Calculated properties

Ni3Mg on amorphous Al2O3 was studied in r2SCAN meta-GGA (remark: a learned potential made the glass), where its work function of the metal surface exposed by separating the interface equals 3.427 eV and its work of separation W_sep without relaxation equals 1.957 J m⁻².

Within r²SCAN+rVV10, NbSi2(10-11)/LaN(100) (remark: this method failed a lab check: work of separation) is found to have a work per unit area to separate the interface into two free surfaces of 1.91 J m⁻².

Within r²SCAN+rVV10, MoO3(100)/RuAl2(001) is found to have a work per unit area to separate the interface into two free surfaces of 1.17 J m⁻², a minimum atom–atom distance between film and substrate of 1.80 Å and an interface dipole Δ of 1.86 eV.

Mo3Si(110)/ThTe(110) was studied in r²SCAN+rVV10, where its work per unit area to separate the interface into two free surfaces equals 3.09 J m⁻², its minimum atom–atom distance between film and substrate equals 2.74 Å and its contact potential difference Φ(Mo3Si) − Φ(ThTe) equals 1.54 eV.

Within r²SCAN+rVV10 with HSE06 band edges, the SrS2(112)/RbHoS2(10-14) heterointerface (remark: 4f levels left out) is found to have a hole barrier from SrS2 into RbHoS2 of 1.05 eV and an electron barrier from RbHoS2 into SrS2 of 0.27 eV.

Within r²SCAN+rVV10, Ru(0001) on a MgF2(110) (rutile type) substrate (remark: this method failed a lab check: a work of adhesion's change between two substrates) is found to have a reversible work per unit area to separate the interface into two free surfaces of 0.75 J m⁻², a min(W_sep, 2γ_metal) of 0.75 J m⁻² and a wetting angle θ of 140 degrees.

ZnSnAs2(110)/CdSnP2(110) was studied in r²SCAN+rVV10, where its reversible work per unit area to separate the interface into two free surfaces equals 1.64 J m⁻², its d_min across the interface equals 2.37 Å and its interface dipole Δ equals -0.04 eV.

Within r2SCAN meta-GGA, Ir2Si on top of Si(100), with S segregated at the interface is found to have an interface energy E_int of -0.06 J m⁻².

Within r²SCAN+rVV10, Cu(111) on a Nb-terminated NbB2(0001) (aluminium diboride type) substrate is found to have a reversible work per unit area to separate the interface into two free surfaces of 4.28 J m⁻², a min(W_sep, 2γ_metal) of 3.71 J m⁻², a wetting angle θ of 0 degrees and an equilibrium interfacial distance d0 of 2.16 Å.

Within r²SCAN+rVV10 with HSE06 band edges, the RbLuO2(10-11)/SeO2(100) heterointerface is found to have a hole barrier from RbLuO2 into SeO2 of 1.27 eV and an electron barrier from SeO2 into RbLuO2 of 1.42 eV.

Within dielectric-dependent PBE0, an a-Si0.7Al0.3O0.74N0.74/SiGe3 gate stack (remark: a learned potential made the glass; this method failed its lab check) is found to have a theoretical insulator band gap of 5.964 eV.

Within r²SCAN with HSE06 band edges, NiSi2 on Si(111), with segregated Pt (remark: this method failed its lab check) is found to have an n-SBH of 0.60 eV and a p-SBH of 0.52 eV.